DFT results

H_i near the interface of nitrided SiO<sub>2</sub> with polar-face 4H-SiC, Si-face 4H-SiC(0001) with nitrided SiO<sub>2</sub>, in the amorphous SiO<sub>2</sub> 3.5 Å from interface 1, coordinated to 1 C at charge +1 and 1 Si at charge -1 by hybrid DFT (HSE06) (remark: one site in one model; a metastable level; its depth differs with its charge; this method missed its lab check) → transition level above valence band of 4H-SiC (0/-1) 1.28 eV, transition level below conduction band of 4H-SiC (0/-1) 1.86 eV, transition level above valence band of amorphous SiO2 (0/-1) 3.81 eV, transition level below conduction band of amorphous SiO2 (0/-1) 3.67 eV